First-principles data

harmonic transition-state theory on optB88-vdW//rev-vdW-DF2 run on the reaction H2* → 2 H* on Ir(111) precovered with 7.8 CH per nm², 1.03 nm² cell (remark: the same calculation in rev-vdW-DF2 missed its lab check on clean surfaces' barriers; a stray imaginary mode, so a lower structure may lie near; the saddle is mainly another motion than the bond's breaking) finished: log10(k1/s⁻¹), forward step, T = 200 °C = 8.2, log10(k1/s⁻¹), forward step, T = 300 °C = 8.8, log10(k1/s⁻¹), forward step, T = 400 °C = 9.2, log10 of the reverse rate constant in s⁻¹ at 300 °C, per site at unit coverages = 7.6, common logarithm of the reaction probability per surface collision from the gas phase at 300 °C, layer blocking not included = -2.4
rev-vdW-DF2 with HSE06 band edges run on InAl₇N₈ [Cm], Zn atom occupying an Al lattice site, at the 4b lattice site of an ordered alloy, with 4 nitrogen neighbours averaging 1.90 Å from the site, atoms exchanged with the pure elemental phases (remark: not checked against measurements) finished: defect formation energy at mid-gap = 3.43 eV, q minimizing the formation energy E_f(q) at EF = Eg/2 above the VBM = -1 e
RPBE//rev-vdW-DF2 run on CH₃NHCCH₂* dissociation to CH₂CNHCH₂* + H* on the CoSi(100) surface exposing both Co and Si (remark: not checked against measurements) finished: ΔEr (each adsorbed species calculated separately) = 0.49 eV
r²SCAN+rVV10 run on fluorinated monoclinic HfO2(-111), with 18.3 F per nm², reaction Hf* + 4 F* + 4 CH3OH(g) → Hf vacancy + Hf(OCH3)4(g) + 4 HF(g) at a top Hf atom (originally bonded to already come out onto the surface, 6.3 Å from its site, and has 6 F), in a rebuilt form of the surface, 1.31 nm² cell (remark: this method missed its lab check on which materials etch; the surface has many rebuilt forms, and lower ones may exist; the surface is metastable, as it has a lower form) finished: total reaction energy per atom removed = 4.73 eV
transition-state theory on optB88-vdW//r²SCAN+rVV10 run on amorphous SiO2 with 4.1 OH per nm², reaction O-H* + Mo(cht)(CO)3 → O-Mo(CO)3(cht·H)* (Mo(cht)(CO)3 = tricarbonyl(cycloheptatriene)molybdenum) at a full inhibitor layer of butylphosphonic acid (bound by BuPO3H2 + OH* → PC4H10O3* + H2O; 3.4 per nm²), less one molecule per cell,, 1.45 nm² cell, gas at 10 Pa (remark: not checked against measurements; one patch of a glass that a learned potential made; the product can fall back, so it assumes a further step that takes 1 s; the slab has a lower form; with estimated vibrations) finished: log10(r_net / s⁻¹) per site at 150 °C, competing reactions neglected = -17.0, log10(r_net / s⁻¹) per site at 250 °C, competing reactions neglected = -16.5, log10(r_net / s⁻¹) per site at 350 °C, competing reactions neglected = -16.1
r²SCAN run on wurtzite GaN [P63mc], Li on Ga's site, in its lowest form at each charge (remark: not checked against measurements) finished: V_rel (q = 0) = 1.7 Å³, slope of the defect formation energy versus biaxial strain in the (001) plane (tensile positive) for charge state 0 = -54 meV/%, dE_f/dε for uniaxial stress ∥ [100] (ε > 0 in tension, q = 0, min. over orientations) = -50 meV/%, strain derivative of the defect formation energy for uniaxial stress along [100] (tensile strain positive), charge state 0, maximum over defect orientations = -2 meV/%
HSE06 on r²SCAN geometries run on InGaZnO₄ (amorphous, low density, 5.53 g/cm³), In atom (bonded to 5 O and 1 H; to 6 O without the defect; 2.03 Å from the defect) at an O vacancy holding one H (charge +1; as H on metal; the missing O was bonded to 3 In and 1 Ga; nearest metals Ga at 1.9 Å, In at 2.3 Å, In at 2.4 Å, In at 2.5 Å and In at 3.0 Å) (remark: such values missed their lab check, which had only other elements; a learned potential made the glass) finished: ¹¹⁵In nuclear quadrupole coupling constant (C_Q) = 160 MHz
optB88-vdW on rev-vdW-DF2 geometries run on H-passivated Si(111) surface with one H per top-layer Si, ordered monolayer of the alkene C14H25F3 (Si-H* + R-CH=CH2 → Si-CH2CH2R*, R = 12,12,12-trifluorododecyl), areal density 3.91 nm⁻², 2-molecule supercell (remark: not checked against measurements) finished: average reaction energy per adsorbate (uncoated surface and gas as reference, negative = favourable) = -2.81 eV